DFT results

| compound | space group | theory | remark | excess enthalpy over a mechanical mixture of P63/mmc AgZn<sub>2</sub> and P63/mmc AgMg<sub>2</sub> [meV atom⁻¹] |
|---|---|---|---|---|
| Ag<sub>2</sub>Mg<sub>3</sub>Zn | P6<sub>3</sub>/mmc | DFT-LDA | doubtful: the cell and its end members may not have kept one structure | -33.62 |
| Ag<sub>2</sub>MgZn<sub>3</sub> | Cmcm | r²SCAN | doubtful: the cell and its end members may not have kept one structure | -32.73 |